Simulation summary

DFT (r2SCAN) predicts that Ni2GaS4 (Fd-3m) has an incompressibility of 105 GPa.
DFT (r2SCAN) gives HfMoSi2C4 (P3m1) an incompressibility of 195 GPa.
DFT (PBEsol) predicts that Ti2Fe7 (Fmmm) has an incompressibility of 170 GPa.
PET-OMat-S (machine-learned potential) predicts that MoRuCo4 (F-43m) has an incompressibility of 150 GPa.
DFT (PBEsol) gives Al3Te2 (R-3m) an incompressibility of 55 GPa.
PET-MAD-S 1.6 (machine-learned potential) predicts that Ge2BiSbSe6 (Cm) has an incompressibility of 40 GPa.
SevenNet-0 (machine-learned potential) predicts that Lu3PBi2 (P-3m1) has an incompressibility of 68 GPa.
SevenNet-0 (machine-learned potential) predicts that YSc2InC (P4/mmm) has an incompressibility of 87 GPa.